First-principles data

Within RPBE on rescaled r2SCAN geometries, a freestanding 0.47-nm-diameter nanowire oriented along the [100] direction of titanium disilicide (TiSi2) [Fddd] (with a the shortest axis and c the longest, 6 atoms per repeat, as Ti2Si4, in a competing spin state with moments of up to 0.68 μB that sum to 0.81 μB) (remark: not checked against measurements; partly reconstructed from the ideal cut; another spin state competes; very sensitive to the Fermi level) is found to have a ballistic conductance per unit cross-sectional area along the wire at 300 K of 0.570 ×10¹⁵ S/m².